- Pt3Ni4Cu (space group I4/mmm): PET-OMat-S (machine-learned potential) elastic constant C44 109.7 GPa, Poisson's ratio (Hill average) 0.325, longitudinal speed of sound in a polycrystal 4.641 km/s, transverse speed of sound in a polycrystal 2.362 km/s, elastic Debye temperature 336.4 K
- Tl2LiCrH6 (space group P-3m1, #164): PBEsol elastic constant C44 1.21 GPa, largest spin moment on one atom 2.728 μB, Poisson's ratio (Hill average) 0.379
- Y12InSn3 (space group P4/mmm, #123): SevenNet-0 (machine-learned potential) elastic constant C44 14.16 GPa, Poisson's ratio (Hill average) 0.398, longitudinal speed of sound in a polycrystal 3.443 km/s, transverse speed of sound in a polycrystal 1.415 km/s, elastic Debye temperature 155.6 K
- WPtSe2Te2 (space group P-3m1, #164): vdW-DF-C09 (remark: doubtful: differences from other cells or methods may come from unequal k-meshes, smearings or other settings) elastic constant C44 30.05 GPa
- ZnSnSeTe (space group P3m1): rVV10 elastic constant C44 6.93 GPa, Poisson's ratio (Hill average) 0.324
- Al8P4As3Sb (space group P3m1, #156): MACE-MPA-0 (machine-learned potential) elastic constant C44 31.61 GPa, Poisson's ratio (Hill average) 0.314, Vickers hardness (empirical estimate) 5.303 GPa, longitudinal speed of sound in a polycrystal 6.433 km/s, transverse speed of sound in a polycrystal 3.347 km/s, elastic Debye temperature 393.7 K
- TiW2Mn (space group P4/nmm): SevenNet-l3i5 (machine-learned potential) elastic constant C44 55.71 GPa, Poisson's ratio (Hill average) 0.392, longitudinal speed of sound in a polycrystal 4.642 km/s, transverse speed of sound in a polycrystal 1.959 km/s, elastic Debye temperature 268.1 K
- Li2TaBiO6 (space group R3, #146): SevenNet-0 (machine-learned potential) elastic constant C44 70.71 GPa, Poisson's ratio (Hill average) 0.224, longitudinal speed of sound in a polycrystal 4.874 km/s, transverse speed of sound in a polycrystal 2.907 km/s, elastic Debye temperature 424.9 K
- CeOI2 (space group R3m): SevenNet-l3i5+D3(BJ) (machine-learned potential) elastic constant C44 3.71 GPa, Poisson's ratio (Hill average) 0.351
- Ca2ScBiO6 (space group R-3): MACE-MPA-0 (machine-learned potential) elastic constant C44 69.34 GPa, Poisson's ratio (Hill average) 0.283, longitudinal speed of sound in a polycrystal 6.423 km/s, transverse speed of sound in a polycrystal 3.534 km/s, elastic Debye temperature 489.7 K
- Mg4PdHg2 (space group R-3m, #166): MACE-MPA-0 (machine-learned potential) elastic constant C44 15.20 GPa, Poisson's ratio (Hill average) 0.319, longitudinal speed of sound in a polycrystal 3.266 km/s, transverse speed of sound in a polycrystal 1.684 km/s, elastic Debye temperature 203.6 K
- GdAgO2 (space group R-3m): SevenNet-l3i5 (machine-learned potential) elastic constant C44 9.77 GPa, Poisson's ratio (Hill average) 0.381